compound; method; remark; result
α-FeSi₂/GaP(100); r2SCAN with HSE06 band edges; "this method failed a lab check: a barrier's change between two contacts on one III–V crystal; this method failed a lab check: a barrier's change between two nitrides or other such compounds on Si or Ge"; "electron barrier 1.01 eV; hole barrier 1.23 eV"
film of δ-Ni₂Si(101) on orthorhombic GeS(100); r2SCAN+rVV10 with HSE06 band edges; this method failed a lab check: a barrier's change between two metals on one substrate; "electron barrier 0.77 eV; hole barrier 0.92 eV"
CoSi₂/N-terminated diamond(100); r2SCAN with HSE06 band edges; this method failed its lab check; "electron barrier 3.14 eV; hole barrier 2.16 eV"
film of orthorhombic PdSi(111) on tetragonal BAsO₄(100); r2SCAN+rVV10 with HSE06 band edges; this method failed a lab check: a barrier's change between two metals on one substrate; "electron barrier 1.33 eV; hole barrier 5.42 eV"
amorphous Nb0.8Ti0.2O2.06N0.23 on 4H-SiC; r2SCAN with hybrid band edges; "a learned potential made the glass; this method failed a lab check: barrier for electrons"; electron barrier -0.42 eV
VAu2 on AlN(10-10); r2SCAN with HSE06 band edges; this method failed its lab check; "electron barrier 2.65 eV; hole barrier 2.96 eV"
Nb₃Au₂/BAs(001); r2SCAN with HSE06 band edges; this method failed its lab check; "electron barrier 0.41 eV; hole barrier 1.35 eV"
NiSi/Si(110), with Ti segregated at the interface; r2SCAN with HSE06 band edges; this method failed its lab check; "electron barrier 0.38 eV; hole barrier 0.74 eV"
Lu₅Si₃/6H-SiC(0001̄); r2SCAN with HSE06 band edges; this method failed its lab check; "electron barrier 1.82 eV; hole barrier 1.09 eV"
Pa-3 CoS2(100) on Pmc21 AlInN2(100) [wurtzite (11-20)]; r2SCAN+rVV10 with HSE06 band edges; this method failed a lab check: a barrier's change between two metals on one substrate; "electron barrier 0.27 eV; hole barrier 2.24 eV"
single-layer MoS₂ with an amorphous Al₂Si₂O₇ overlayer; r2SCAN with hybrid band edges; "a learned potential made the glass; this method failed its lab check"; "electron barrier 2.692 eV; hole barrier 3.774 eV"
LaNi5 on AlGaN2(000-1); r2SCAN with HSE06 band edges; this method failed its lab check; "electron barrier 2.74 eV; hole barrier 1.44 eV"